isolated neutral Sc–Pd atom pair, lowest-lying state found, measured from the free-atom dissociation limit; scalar-relativistic LDA (remark: not checked against measurements); interaction energy (1.2 Å apart) 39.24 eV; interaction energy (1.3 Å apart) 22.39 eV; interaction energy (1.4 Å apart) 11.62 eV; interaction energy (1.5 Å apart) 4.910 eV; interaction energy (1.6 Å apart) 0.810 eV; interaction energy (1.8 Å apart) -3.066 eV
an isolated pair of neutral Na and As atoms, lowest electronic state found, relative to the separate atoms; scalar-relativistic LDA (remark: not checked against measurements); interaction energy (0.2 Å apart) 6945.8 eV; interaction energy (0.25 Å apart) 4408.4 eV; interaction energy (0.3 Å apart) 2887.8 eV; interaction energy (0.35 Å apart) 1957.1 eV; interaction energy (0.4 Å apart) 1367.4 eV; interaction energy (0.45 Å apart) 983.8 eV
isolated neutral C–Lu atom pair, lowest-lying state found, measured from the free-atom dissociation limit; scalar-relativistic ωB97M-V (remark: not checked against measurements); interaction energy (0.5 Å apart) 648.5 eV; interaction energy (0.6 Å apart) 361.2 eV; interaction energy (0.7 Å apart) 207.3 eV; interaction energy (0.8 Å apart) 119.1 eV; interaction energy (0.9 Å apart) 68.30 eV; interaction energy (1 Å apart) 39.21 eV
isolated neutral Be–Zr atom pair, lowest-lying state found, measured from the free-atom dissociation limit; scalar-relativistic PBE0 (remark: not checked against measurements); interaction energy (0.1 Å apart) 10961.6 eV; interaction energy (0.125 Å apart) 7562.8 eV; interaction energy (0.15 Å apart) 5463.8 eV; interaction energy (0.2 Å apart) 3173.1 eV; interaction energy (0.25 Å apart) 2055.4 eV; interaction energy (0.3 Å apart) 1416.4 eV
an isolated pair of neutral Ta and Os atoms, lowest electronic state found, relative to the separate atoms; scalar-relativistic Hartree-Fock (remark: not checked against measurements; lacks spin-orbit coupling, which matters here); interaction energy (1.8 Å apart) 3.865 eV; interaction energy (2 Å apart) 0.886 eV
an isolated pair of neutral V and Ir atoms, lowest electronic state found, relative to the separate atoms; scalar-relativistic ωB97M-V (remark: not checked against measurements; lacks spin-orbit coupling, which matters here); interaction energy (1.6 Å apart) 1.307 eV; interaction energy (1.8 Å apart) -2.308 eV
isolated neutral Y–Pt atom pair, lowest-lying state found, measured from the free-atom dissociation limit; scalar-relativistic Hartree-Fock (remark: not checked against measurements; lacks spin-orbit coupling, which matters here); interaction energy (1.1 Å apart) 149.0 eV; interaction energy (1.2 Å apart) 92.79 eV; interaction energy (1.3 Å apart) 57.80 eV; interaction energy (1.4 Å apart) 35.61 eV; interaction energy (1.5 Å apart) 21.55 eV; interaction energy (1.6 Å apart) 12.66 eV
isolated neutral S–Ga atom pair, lowest-lying state found, measured from the free-atom dissociation limit; scalar-relativistic Hartree-Fock (remark: not checked against measurements); interaction energy (1.1 Å apart) 48.29 eV; interaction energy (1.2 Å apart) 31.37 eV; interaction energy (1.3 Å apart) 19.68 eV; interaction energy (1.4 Å apart) 11.64 eV; interaction energy (1.5 Å apart) 6.204 eV; interaction energy (1.6 Å apart) 2.648 eV